Calculations on TaNb3C2N2 in I4/mmm, #139 with LDA (VWN) yield an electronic DOS in a window of about ±0.2 eV centered on the Fermi energy of 0.420 states/eV per atom.

Calculations on Sn3Ge5 in P3m1, #156 (under uniaxial strain of +0.75% in the [11-20] direction) with r2SCAN meta-GGA yield an electronic DOS in a window of about ±0.2 eV centered on the Fermi energy of 0.120 states/eV per atom.

Calculations on Ga5Sb3Bi2 in R3m, #160 with DFT (PBE) (remark: doubtful) yield an electronic DOS in a window of about ±0.2 eV centered on the Fermi energy of 0.066 states/eV per atom.

Calculations on Fe3CoMnNi in P4mm, #99 with LDA (VWN) (remark: doubtful) yield an electronic DOS in a window of about ±0.2 eV centered on the Fermi energy of 1.499 states/eV per atom, a spin polarization around the Fermi energy of 8.13 % and a maximum local spin moment of 1.703 μ_B.

With DFT (PBEsol), we obtain for HfTaSi2 in Pmmm, #47 an electronic DOS in a window of about ±0.2 eV centered on the Fermi energy of 0.501 states/eV per atom and an average Fermi velocity of 5.954 10⁵ m/s.

Calculations on NbTiCSi in P4/mmm, #123 (under 3 GPa pressure) with WC yield an electronic DOS in a window of about ±0.2 eV centered on the Fermi energy of 0.441 states/eV per atom and an average Fermi velocity of 4.866 10⁵ m/s.

With DFT (PBE), we obtain for HfRuN2 in P4/mmm, #123 an electronic DOS in a window of about ±0.2 eV centered on the Fermi energy of 0.671 states/eV per atom, an average Fermi velocity of 3.368 10⁵ m/s, a spin polarization around the Fermi energy of -39.11 % and a maximum local spin moment of 0.480 μ_B.

With r2SCAN meta-GGA, we obtain for Ni4AuCuSn2 in R-3m, #166 (+4.5% biaxial strain parallel to (0001)) an electronic DOS in a window of about ±0.2 eV centered on the Fermi energy of 0.521 states/eV per atom.

Calculations on Sr2N in R-3m with rSCAN yield an electronic DOS in a window of about ±0.2 eV centered on the Fermi energy of 0.304 states/eV per atom and an average Fermi velocity of 4.936 10⁵ m/s.

Calculations on BiCu in P63/mmc, #194 with DFT (PBE) yield an electronic DOS in a window of about ±0.2 eV centered on the Fermi energy of 0.417 states/eV per atom, an average Fermi velocity of 8.581 10⁵ m/s, a polarization-averaged intraband plasma energy of 8.095 eV, an in-plane Drude plasma frequency of 8.141 eV, an orientation-averaged ρλ product of 8.768 10⁻¹⁶ Ω m² and a basal-plane resistivity scaling figure of merit (ρ_0λ) of 8.667 10⁻¹⁶ Ω m².

Calculations on InBSb2 in R3m, #160 (under 3 GPa pressure) with PW91 yield an electronic DOS in a window of about ±0.2 eV centered on the Fermi energy of 0.201 states/eV per atom and an average Fermi velocity of 4.442 10⁵ m/s.

With DFT (PBE), we obtain for WC-type molybdenum monophosphide (-1% biaxial strain parallel to (10-10)) an electronic DOS in a window of about ±0.2 eV centered on the Fermi energy of 0.408 states/eV per atom, an average Fermi velocity of 5.986 10⁵ m/s, a ΔE vs. the undeformed cell of 4.403 meV/atom and a mean in-plane stress (negative in compression) of -4.700 GPa.

With r2SCAN meta-GGA, we obtain for NbMoO5 in I4mm an electronic DOS in a window of about ±0.2 eV centered on the Fermi energy of 0.287 states/eV per atom.

With DFT (PBEsol), we obtain for L12 LaSn3 in Pm-3m (remark: doubtful) an electronic DOS in a window of about ±0.2 eV centered on the Fermi energy of 0.583 states/eV per atom and an average Fermi velocity of 5.644 10⁵ m/s.

Calculations on Li2PbSi in P63/mmc, #194 with PW91 (remark: doubtful) yield an electronic DOS in a window of about ±0.2 eV centered on the Fermi energy of 0.360 states/eV per atom.

Calculations on quicksilver in P6/mmm, #191 (under uniaxial strain of -0.8% in the [0001] direction) with WC (remark: doubtful) yield an electronic DOS in a window of about ±0.2 eV centered on the Fermi energy of 0.181 states/eV per atom.

With r2SCAN meta-GGA, we obtain for AuSn3 in Fm-3m, #225 an electronic DOS in a window of about ±0.2 eV centered on the Fermi energy of 0.452 states/eV per atom.

Calculations on FeCo2 in C2/m, #12 (uniaxial strain ∥ [001]: +1.5%, transverse dimensions constant) with DFT (PBEsol) yield an electronic DOS in a window of about ±0.2 eV centered on the Fermi energy of 0.929 states/eV per atom, a spin polarization around the Fermi energy of -55.31 %, a maximum local spin moment of 2.478 μ_B, a ΔE vs. the undeformed cell of 2.756 meV/atom and a uniaxial stress (+ tensile, − compressive) of 5.521 GPa.

With DFT (PBE), we obtain for TiMo3Al2C2 in P3m1, #156 (under uniaxial strain of +2% in the [0001] direction) (remark: doubtful: the k-mesh, or the interpolation on it, may be too coarse) an electronic DOS in a window of about ±0.2 eV centered on the Fermi energy of 0.405 states/eV per atom.

Calculations on LaPt2GeSi in Pmm2, #25 (+1.5% biaxial strain parallel to (100)) with DFT (PBE) yield an electronic DOS in a window of about ±0.2 eV centered on the Fermi energy of 0.548 states/eV per atom, a ΔE vs. the undeformed cell of 5.910 meV/atom and a mean in-plane stress (negative in compression) of 2.993 GPa.

With rSCAN, we obtain for Sr2PbNbO6 in P4/mmm (on the lattice of Sr2TiNbO6) an electronic DOS in a window of about ±0.2 eV centered on the Fermi energy of 0.240 states/eV per atom.

With LAK, we obtain for WNbSi2 in Pmc21, #26 an electronic DOS in a window of about ±0.2 eV centered on the Fermi energy of 0.558 states/eV per atom.

Calculations on YTaSe4 in P-6m2 with DFT-LDA yield an electronic DOS in a window of about ±0.2 eV centered on the Fermi energy of 1.098 states/eV per atom.

With GFN1-xTB (tight binding), we obtain for TiWS3Se in P3m1, #156 (+1.5% biaxial strain parallel to (0001)) an electronic DOS in a window of about ±0.2 eV centered on the Fermi energy of 0.431 states/eV per atom, a ΔE vs. the undeformed cell of 4.635 meV/atom and a mean in-plane stress (negative in compression) of 2.792 GPa.